At the rev-vdW-DF2 level, TiSeHBr (R3m) shows a formation energy from the elements of -1.02 eV/atom.
At the RPA@PBEsol level, IrPt (I4_1/amd, No. 141) (remark: doubtful: it includes the strain energy of another functional's geometry) shows a formation energy from the elements of 0.05 eV/atom.
According to DFT-r2SCAN, Mo5V3 (Cmmm, No. 65) (remark: doubtful: it includes the strain energy of another functional's geometry) has a formation energy from the elements of -0.12 eV/atom.
At the PBE+U level, Tl2Co2Ga2O9 (Pbam, No. 55) shows a formation energy from the elements of -1.44 eV/atom.